First-principles data

With LAK on r2SCAN geometries, we obtain for an In atom (bonded to 5 O; to 6 O without the defect; 2.92 Å from the defect) at an O vacancy (charge +2; the missing O was bonded to 1 In and 2 Ga; nearest metals Ga at 1.9 Å, In at 2.0 Å, Ga at 2.2 Å, In at 2.9 Å and Ga at 3.6 Å) in amorphous phase of In-Ga-Zn-O with 2:3:1 cation stoichiometry (remark: such values missed their lab check, which had only other elements; a learned potential made the glass; includes a lasting rearrangement of the glass) a quadrupole coupling constant C_Q of ¹¹⁵In of -89 MHz.
Calculations on a pair made of a magnesium-for-boron substitution and a silicon-for-boron substitution (Mg_B–Si_B) in h-BN (space group P63/mmc) (at the measured lattice, charge +1, spin 1/2, about C1 symmetry, nucleus: N with 1 B at 1.39 Å, 1 Si at 1.63 Å and 1 Mg at 1.97 Å, 2.6 Å from the atom with the most spin) with r2SCAN on HSE06 geometries yield a ¹⁴N quadrupole coupling constant e²qQ/h of -1.24 MHz and a site spin magnetisation (Voronoi-cell integration) of 0.122 electrons.
With DFT-r2SCAN, we obtain for an O atom (bonded to 1 In, 1 Ga and 2 Zn; 3.53 Å from the defect) at interstitial H (charge -1; as a hydroxyl; nearest metals Ga at 2.4 Å, Zn at 2.4 Å, Ga at 2.5 Å, Ga at 2.5 Å and In at 2.8 Å) in amorphous phase of In-Ga-Zn-O with 1:4:1 cation stoichiometry (remark: such values missed their lab check; a learned potential made the glass; metals trap two of the electrons, and in HSE06 such forms are almost never as stable as charge +1) a ¹⁷O QCC (C_Q) of 4.15 MHz and an asymmetry parameter η of the electric field gradient tensor of 0.27.
With HSE06 on r2SCAN geometries, we obtain for an O atom (bonded to 1 In and 3 Zn; 2.91 Å from the defect) at interstitial H (charge -1; as H on metal; nearest metals Zn at 1.6 Å, Zn at 1.6 Å, In at 2.9 Å, In at 2.9 Å and In at 3.2 Å) in amorphous indium zinc oxide with an atomic In:Zn ratio of 1:1 (remark: such values missed their lab check; a learned potential made the glass; usually not the lowest form at this charge; includes a lasting rearrangement of the glass) a ¹⁷O QCC (C_Q) of -2.35 MHz.
Calculations on the aqueous conversion of [Sn(C6H6O7)(H2O)] (distorted seesaw, singlet, ligand bound by 1 alcohol OH and 2 carboxyl O, protonated at carboxyl O and coordinated alcohol O) to [Sn(C6H6O7)] (trigonal pyramidal, singlet, ligand bound by 1 alcohol OH and 2 carboxyl O, protonated at carboxyl O and coordinated alcohol O) (balanced by liquid water; ligand, in any protonation state: citrate) with LC-ωPBE-D3(BJ)/SMD//B3LYP-D4 with no outer waters (remark: not checked against measurements) yield a standard ΔG at 25 °C of 0.6 kJ mol⁻¹.
Calculations on the reaction Co(tmeda)Cl2(g) + 2/3 BH3(g) → Co(s) + CH3N(CH3)CHCHN(CH3)CH3(g) + 2/3 BCl3(g) + 2 H2(g) (tmeda: tetramethylethylenediamine) with r2SCAN+rVV10//rev-vdW-DF2 (remark: this method missed its lab check, putting depositions too far uphill) yield an electronic contribution to the reaction energy of 1.08 eV, a Gibbs reaction energy at 200 °C, all gases at 1 bar each of -0.51 eV, a Gibbs reaction energy at 300 °C, all gases at 1 bar each of -0.76 eV and a Gibbs reaction energy at 400 °C, all gases at 1 bar each of -1.02 eV.
With ωB97M-V//ωB97X-D3(BJ), we obtain for the gas-phase formation of AlH2Cl and HCl from AlHCl2 and H2 by protonolysis (remark: this method missed its lab check on activation energies; the saddle lies below the separated products) a 298 K activation enthalpy for the singlet channel measured from the separated-reactant asymptote of 139.2 kJ mol⁻¹.
Calculations on a van der Waals heterostructure of monolayer HfSe2 on polar monolayer Al2Se3 (α-In2Se3 structure) (1×1 stacked on 1×1, lattice mismatch accommodated by straining the polar layer, polarized away from HfSe2 with its sixfold-coordinated side in contact) with optB86b-vdW (remark: not checked against measurements) yield a valence band offset (HfSe2 VBM minus polar-layer VBM) of 0.949 eV, a top of the HfSe2 valence band referred to the vacuum level under the polar layer of -3.818 eV, a conduction band offset ΔE_c (HfSe2 minus polar layer) of -0.268 eV and an E_C of HfSe2 relative to E_vac on the polar-layer side of the stack of -3.359 eV.
Calculations on a Ga-site vacancy close to the interface of Si3N4 on the polar Al0.25Ga0.75N faces (in Al0.25Ga0.75N, 3.9 Å from interface 2 (Al0.25Ga0.75N (000-1), N face, against Si3N4), 4 N neighbours) with TASK (remark: one site in one model; a metastable level in HSE06; the defect moves or rebonds away from this site; the same calculation in HSE06 missed its lab check) yield a defect transition level (+3/+2) above E_V of Al0.25Ga0.75N of 0.69 eV.
Calculations on the dissociation of surface-bound SiCl2OC(CH3)(CHC(CH3)(O)) into surface-bound acetylacetonate (acac) and SiCl2 on Sc/Si-terminated ScSi(010) (axes c < a < b) (acac: acetylacetonate) with rev-vdW-DF2 (remark: this method missed its lab check; the barrier may be too low, as DFT didn't follow the whole path) yield an activation energy from the adsorbed reactant of 0.81 eV.
Calculations on gaseous SiMe3(OMe) (name: methoxytrimethylsilane) with binary-encounter-Bethe (BEB) theory on G0W0 levels//ωB97X-D3(BJ) (remark: not checked against measurements) yield an E(σ_max) for electron-impact ionization of 74 eV.
Calculations on B on Be's site in wurtzite BeO (space group P63mc) (net spin 0 μB at charge +1 and 1 μB at charge 0) with DFT-HSE06 (remark: one charge is never the lowest (negative U)) yield a donor level (0/+) above E_v of 8.08 eV and a donor level (0/+) below E_c of 1.48 eV.
Calculations on Ir on Pb's site in tetragonal PbTiO3 (space group P4mm) (with the pure elements as reservoirs) with r2SCAN with HSE06 band edges (remark: not checked against measurements) yield a formation energy (E_F = E_g/2) of 3.55 eV and an energetically most favorable charge state, Fermi level halfway between VBM and CBM of -1 e.
Calculations on an In atom (bonded to 5 O; 3.20 Å from the defect) at interstitial H (charge -1; as a hydroxyl; nearest metals Ga at 2.3 Å, Ga at 2.6 Å, Zn at 2.6 Å, Ga at 2.7 Å and In at 2.9 Å) in amorphous phase of In-Ga-Zn-O with 3:2:1 cation stoichiometry with DFT-r2SCAN (remark: not checked against measurements; a learned potential made the glass; it may ionize in a larger cell; metals trap two of the electrons, and in HSE06 such forms are almost never as stable as charge +1; without the cell's charged background, about 0.2 eV higher per unit of positive charge; with the core hole its sign may differ) yield an In 1s BE shift (initial state only) vs. mean In BE of the defect-free film of 0.13 eV and an initial-state chemical shift of the In 1s XPS binding energy from the same atom's defect-free value of -0.01 eV.
Calculations on a tungsten-for-lanthanum substitution (W_La) in rhombohedral perovskite AlLaO3 with DFT-HSE06 yield a nearest-neighbour W–O distance, charge state +3 of 1.72 Å, a tungsten displacement from the lattice site in the +3 charge state of 0.64 Å, a nearest-neighbour W–O distance, charge state +1 of 1.99 Å, a tungsten displacement from the lattice site in the +1 charge state of 0.88 Å, a nearest-neighbour W–O distance, charge state 0 of 2.04 Å and a tungsten displacement from the lattice site in the 0 charge state of 0.93 Å.
Calculations on a ferroelectric Pca2_1 Hf0.5Zr0.5O2(001) film sandwiched between O-terminated RuO2(100) electrodes under short-circuit conditions (8 cation planes thick, ordered alloy, rutile RuO2 strained to fit the film, abrupt single-domain model, polarization counted from cubic fluorite, with 1/2 O added and 1/2 H added for each outermost cation at its top interface) with r2SCAN+rVV10 (remark: not checked against measurements; an energy is sensitive to spin) yield an energy asymmetry between the polar states, E(P_up) − E(P_down) of -0.81 J/m².